Computed values

Q: What does r²SCAN give for the recoil ejection of AlF from the surface of fluorinated α-Al2O3(0001), with 15.3 bridging F per nm² (kick along the outward normal to the group AlF as a whole with ligands that it shared with its neighbours, which has 3 Al-O, 2 Al-F and 1 F-Al bonds to the surface and whose Al lies 0.84 Å below the highest atom, 1.37 nm² cell at 0 K)?
A: The mean Bader charge on the bonded Al neighbors before the kick is 2.53 e, the mean Bader charge on the bonded F neighbors before the kick is -0.86 e and the mean Bader charge on the bonded O neighbors before the kick is -1.66 e.